The N_O-Y_La associate in A-type lanthana (charge 0, spin 1/2, on the O site with 6 La at a mean 2.73 Å, about Cs symmetry, nucleus: La with 6 O at 2.36 to 2.76 Å and 1 N at 2.77 Å, 2.77 Å from the atom with the most spin, mean of 2 alike) was studied in HSE06 hybrid DFT (remark: the isotropic part lacks core polarization), where its principal ¹³⁹La hyperfine value (smallest in size) equals -0.81 MHz, its principal ¹³⁹La hyperfine value (middle in size) equals 0.82 MHz and its principal ¹³⁹La hyperfine value (largest in size) equals 33.6 MHz.